Simulation summary

- monoclinic Ba₂Bi₅As in #8: hybrid DFT (HSE06) (remark: doubtful: it includes the strain energy of another functional's geometry) energy of mixing ΔE_mix (reference states: BaAs₃ and BaBi₃, both in space group C2/m) 35.35 meV per atom